According to r²SCAN+rVV10, a gain peak (mostly the O-H stretch of hydrogen-bonded OH bonded to two Al; the 3rd highest in wavenumber of 3 such) in the infrared difference spectrum (after less before, reacting groups only, field normal to the surface, 20 cm-1 line width) of the step O-H* + MoF6 → O-MoF5* + HF on hydroxylated (0001) surface of α-Al2O3 at a bridging OH coverage of 15.3 nm⁻² (lateral cell size 1.4 nm²) (remark: not checked against measurements; the product may have lower forms) has an increase in infrared intensity per cell (equivalent single line of the same height) of 7.1 km/mol.
At the r²SCAN+rVV10 level, a gain peak (mostly the O-H stretch of hydrogen-bonded OH bonded to Si; the lower in wavenumber of 2 such) in the infrared difference spectrum (after less before, reacting groups only, field normal to the surface, 20 cm-1 line width) of the step Hf-O-H* + SiCl4 → Hf-O-SiCl3* + HCl (earlier: HfCl4 binds at O-H and loses Cl as HCl, then H2O replaces the grafted group's Cl with OH, releasing HCl (three times)) on (101) surface of α-cristobalite SiO2 with 4.9 Q³ silanols/nm² (lateral cell size 1.6 nm²) (remark: not checked against measurements; the product may have lower forms) shows an increase in infrared intensity per cell (equivalent single line of the same height) of 99 km/mol.
According to r²SCAN+rVV10, a gain peak (mostly the Si-H stretch of SiH bonded to three Si) in the infrared difference spectrum (after less before, reacting groups only, field normal to the surface, 20 cm-1 line width) of the step Si-H* + MoO2Cl2 → Si-MoO2Cl* + HCl on Si(110), with one H on each top Si atom (1.3 nm² cell) (remark: not checked against measurements; this method's intensities are noisy on Si and Ge, and weak ones by twofold or more; the product may have lower forms) has an increase in infrared intensity per cell (equivalent single line of the same height) of 8.5 km/mol.
According to r²SCAN+rVV10, a gain peak (mostly the scissor of NH2 bonded to Si) in the infrared difference spectrum (after less before, reacting groups only, field normal to the surface, 20 cm-1 line width) of the step N-H* + Hf(MeCp)2Me(OMe) → N-Hf(MeCp)2(OMe)* + CH4 on β-Si3N4(0001) with surface densities of 6.0 nm⁻² for NH2 and 6.0 nm⁻² for NH (lateral cell size 1.5 nm²) (remark: not checked against measurements; the product may have lower forms) has an increase in infrared intensity per cell (equivalent single line of the same height) of 26 km/mol.
At the r²SCAN+rVV10 level, a gain peak (mostly the bend of CH bonded to two C; the 2nd highest in wavenumber of 3 such) in the infrared difference spectrum (after less before, reacting groups only, field normal to the surface, 20 cm-1 line width) of the step OH* + aniline → NHPh* + H2O on hydroxylated monoclinic HfO2(-111), with 2.3 terminal OH and 2.3 bridging OH per nm² (1.3 nm² cell) (remark: not checked against measurements; the product may have lower forms) shows an increase in infrared intensity per cell (equivalent single line of the same height) of 1.2 km/mol.
At the r²SCAN+rVV10 level, a gain peak (mostly the antisymmetric deformation of CH3 bonded to N) in the infrared difference spectrum (after less before, reacting groups only, field normal to the surface, 20 cm-1 line width) of the step Ge-H* + Hf(NEtMe)4 → Ge-Hf(NEtMe)3* + HNEtMe on hydrogen-terminated germanium (100)-(2×1) with one hydrogen atom at each end of every dimer (lateral cell size 1.3 nm²) (remark: not checked against measurements; this method's intensities are noisy on Si and Ge, and weak ones by twofold or more; the product may have lower forms) shows an increase in infrared intensity per cell (equivalent single line of the same height) of 8.0 km/mol.
At the r²SCAN+rVV10 level, a gain peak (mostly the antisymmetric deformation of CH3 bonded to N; the lower in wavenumber of 2 such) in the infrared difference spectrum (after less before, reacting groups only, field normal to the surface, 20 cm-1 line width) of the step N-H* + Hf(NMe2)4 → N-Hf(NMe2)3* + HNMe2 on AlN(10-10), with one NH2 on each top Al and one H on each top N (0.9 nm² cell) (remark: not checked against measurements; noisy force constants; the product may have lower forms) shows an increase in infrared intensity per cell (equivalent single line of the same height) of 5.3 km/mol.
According to r²SCAN+rVV10, a gain peak (mostly the wag of CH2 bonded to C and S) in the infrared difference spectrum (after less before, reacting groups only, field normal to the surface, 20 cm-1 line width) of the step EtSH → SEt* + H* (EtSH dissociates at a bond to H) on bare (0001)-oriented Ru (lateral cell size 1.0 nm²) (remark: not checked against measurements; the product may have lower forms) has an increase in infrared intensity per cell (equivalent single line of the same height) of 9.9 km/mol.
According to r²SCAN+rVV10, a gain peak (mostly the O-H stretch of weakly hydrogen-bonded OH bonded to two Zr) in the infrared difference spectrum (after less before, reacting groups only, field normal to the surface, 20 cm-1 line width) of the step O-H* + HfCl4 → O-HfCl3* + HCl on (-111) facet of monoclinic ZrO2 hydroxylated to 4.5 bridging OH sites per nm² (lateral cell size 1.3 nm²) (remark: not checked against measurements; the product may have lower forms) has an increase in infrared intensity per cell (equivalent single line of the same height) of 46 km/mol.